With r²SCAN+rVV10, we obtain for Y3ThIrBr5 (#8) a theoretical density of 5.91 g/cm^3, an energy relative to competing phases of 39 meV/atom, a cohesive energy (E_coh) of 5.10 eV per atom and a DOS(EF) of 0.53 per eV per atom. Calculations on CsScHf2O6 (#44) with DFT-r2SCAN yield a theoretical density of 6.21 g/cm^3 and a cohesive energy (E_coh) of 6.92 eV per atom. With DFT-PBEsol, we obtain for YRu2P2 (I4/mmm) a theoretical density of 7.69 g/cm^3 and a DOS(EF) of 0.37 per eV per atom. With DFT-r2SCAN, we obtain for Cs2Ag2Cd (#166) a theoretical density of 4.11 g/cm^3, a cohesive energy (E_coh) of 1.67 eV per atom and a DOS(EF) of 0.51 per eV per atom. With DFT-r2SCAN, we obtain for Tl2In (#139) a theoretical density of 10.04 g/cm^3, an energy relative to competing phases of 18 meV/atom, a cohesive energy (E_coh) of 2.18 eV per atom and a DOS(EF) of 0.41 per eV per atom. With DFT-r2SCAN, we obtain for YInO3 (R3c) a theoretical density of 6.15 g/cm^3 and a cohesive energy (E_coh) of 5.82 eV per atom. With r²SCAN+rVV10, we obtain for Hg2GeTe4 (#82) a theoretical density of 7.17 g/cm^3, an energy relative to competing phases of -24 meV/atom and a cohesive energy (E_coh) of 2.35 eV per atom. Calculations on Cs3Cd4As4 (#139) with DFT-r2SCAN yield a theoretical density of 5.58 g/cm^3, an energy relative to competing phases of 35 meV/atom, a cohesive energy (E_coh) of 2.08 eV per atom and a DOS(EF) of 0.38 per eV per atom.